Computed values

amorphous HfO$_2$ with 6.7×10¹⁴ OH/cm², reaction O-H* + Hf(NMe2)4 → O-Hf(NMe2)3* + HNMe2 (Hf(NMe2)4 = tetrakis(dimethylamido)hafnium) at a full inhibitor layer of dichlorodimethylsilane (bound by SiMe2Cl2 + H* → SiC2H6Cl* + HCl; 3.3 per nm²), less one molecule per cell,, lateral cell area 1.19 nm², under 10 Pa of gas by transition-state theory on optB88-vdW//r2SCAN+rVV10 (remark: not checked against measurements; one patch of a glass that a learned potential made; the top may be a constrained point on the way into the layer; with estimated vibrations) -> k$_B$ T² d ln k/dT for the reaction from the adsorbed state at 250 °C 0.48 eV, base-10 logarithm of the unimolecular rate constant from the adsorbed state in s⁻¹ at 250 °C 4.1, log10(k_−1/s⁻¹) for the reverse step at 250 °C 6.9, base-10 logarithm of the reactive sticking coefficient, 250 °C -6.6
bare (100) face of TiN, reaction MoCl5 → MoCl4* + Cl* at a full inhibitor layer of diethyl disulfide (bound by Et2S2 → 2 C2H5S*; 2.8 per nm²), lateral cell area 1.78 nm², under 10 Pa of gas by transition-state theory on r2SCAN+rVV10 (remark: not checked against measurements; from a constrained structure, not a true saddle; other bonds change too; the top may be a constrained point on the way into the layer; with estimated vibrations) -> log10(k_−1/s⁻¹) for the reverse step at 400 °C 4.5
amorphous SiO2 with 4.1 OH per nm², reaction C2F3O2* + H2O → CF3COOH + OH* at a full inhibitor layer of CF3COOH (bound by CF3COOH + OH* → C2O2F3* + H2O; 3.4 per nm²), 1.45 nm² cell, gas at 10 Pa by transition-state theory on r2SCAN+rVV10 (remark: this method missed its lab check on layers' densities and losses; an unconfirmed saddle; one patch of a glass that a learned potential made; the slab has a lower form; with estimated vibrations) -> k$_B$ T² d ln k/dT for the reaction from the adsorbed state at 250 °C 0.81 eV, log10 of the pre-exponential factor for the reaction from the adsorbed state in s⁻¹ at 250 °C 14.7, base-10 logarithm of the unimolecular rate constant from the adsorbed state in s⁻¹ at 250 °C 6.9, log10(k_−1/s⁻¹) for the reverse step at 250 °C 8.6, base-10 logarithm of the reactive sticking coefficient, 250 °C -4.1
tungsten (110) surface with an ordered (2×1) oxygen adlayer in three-fold hollows at half-monolayer coverage, reaction RuCp2 → Ru(C5H5)* + C5H5* (RuCp2 = bis(cyclopentadienyl)ruthenium), 1.13 nm² supercell by optB88-vdW//r2SCAN+rVV10 (remark: not checked against measurements) -> reaction energy from the separated reactants to the adsorbed products, with the surface annealed -0.44 eV